Calculated properties

We ran r²SCAN on Pb3Ti2O7 [Imm2] and found that its ρ is 7.86 g/cm^3 and its cohesive energy E_c is 5.43 eV atom⁻¹.